Calculated properties

| compound | symmetry | method | volume per atom [Å^3/atom] |
|---|---|---|---|
| manganese nickel copper antimonide Mn2NiCuSb2 | R3m, #160 | PET-OMat-S (machine-learned potential) | 18 |